r2SCAN meta-GGA predicts that zinc interstitial at the Ga-core Lomer edge dislocation in GaP in F4̄3m, cubic (Burgers vector 1/2⟨110⟩, line along ⟨110⟩, glide plane (001), core structure: 5/7 ring, one defect per 15.4 Å of line) (remark: the crystal between the cell's cores is strongly sheared) has a distance from Zn to its nearest atom (at the core, charge 0) of 2.27 Å, a Löwdin charge of Zn (at the core, charge 0) of 1.27 e, a distance of its best site from the core's centre (charge 0) of 3.2 Å and an excess Voronoi volume of its best site in the clean core (charge 0) of 7.9 %.